Simulation summary

Rb2CeF6 (Cmcm), no spin | r²SCAN | energy of formation: -3.64 eV per atom
Nb6PdGa (100) (Pm-3) | r²SCAN (remark: on the Nb side of (100), next to Nb) | barrier to splitting adsorbed N2 in r2SCAN: 1.79 eV | transition-state energy for splitting N2 in r2SCAN: -1.888 eV
Dy2Au3Ga5 (Cmc2_1) | r²SCAN | volume: 18.9 Å³ per atom
CuAu-type InGaAs2, start: HSE06 | G₀W₀@HSE06 with spin-orbit coupling | margin of the class by G0W0: 0.88 eV | inversion energy by G0W0 (negative if inverted): 0.88 eV
Sm2Rh3Ge (0001) (R-3m) | RPBE (remark: on (0001), next to Rh and Sm) | barrier to splitting gaseous N2 in RPBE: 0.75 eV | barrier to splitting adsorbed N2 in RPBE: 1.30 eV | transition-state energy for splitting N2 in RPBE: 0.75 eV
Sr4Ta3O10 (I4/mmm) | r²SCAN | shear modulus: 77 GPa | Young's modulus: 200 GPa
Mn16O31F (Fmm2) | r2SCAN+U | shear modulus: 117 GPa | Young's modulus: 301 GPa
chalcopyrite AgGaSe2 | HSE | complexity factor of the holes in HSE06: 1.1 | hole mass in HSE06, in the lightest direction: 0.39 mₑ | hole mass in HSE06, in the heaviest direction: 0.77 mₑ | least vertical distance from the holes' band to the next, near its edge, in HSE06: 0.14 eV | assured complexity factor of the holes in HSE06: 1.1 | assured density-of-states mass of the holes in HSE06: 0.62 mₑ
Ta3S2 (I4/mmm) | r2SCAN+rVV10 | net moment: 0.00 μB per atom
SrCuSF (P4/nmm) | r2SCAN+rVV10 | bulk modulus: 78 GPa
ZrNbSn (I4/mmm) | r²SCAN | energy of formation: -0.47 eV per atom
La3WO7 (P2_1/m) | r2SCAN+U | calculated band gap: 1.50 eV
ScGa7Nb8O32 (Cm) | r2SCANh | energy of formation: -2.68 eV per atom
CrTaO4 (I4_1md) | r2SCAN+U | energy of formation: -2.88 eV per atom
calcite-type GaBO3 | r²SCAN | net moment: 0.00 μB per atom
La5Ge4 (Pnma) | r2SCAN+rVV10 | energy of formation: -0.96 eV per atom